DFT results

Formula, Symmetry, System, Functional, Result
In3AlAsSb3, #8, -, N12, mean atomic volume 31.5 Å³ per atom
SnPtS3Se, #8, "neutral antisite Sn on the Pt sublattice (Sn_{Pt}), 36-atom host supercell", HSE06+D3(BJ), calculated widest gap in the density of states around EF 1.399 eV; calculated ε(lowest unoccupied) − ε(highest occupied) 1.399 eV
yttrium silver sulfide YAgS2, #12, "neutral Ag vacancy (V_{Ag}), 32-atom host supercell", DFT-HSE06, calculated widest gap in the density of states around EF 3.028 eV; calculated ε(lowest unoccupied) − ε(highest occupied) 0.000 eV
LaInOSe2(100), #129, 4.1 Å thick film, HLE17, calculated Eg (direct) 1.677 eV